Within GAM, MnCo4Ge6 (I-42m) is found to have a density of states within about 0.4 eV of the Fermi energy of 0.461 states/eV per atom, an electron spin polarization in an energy window around EF of -11.23 % and a highest spin magnetic moment among all atomic sites of 4.157 μ_B.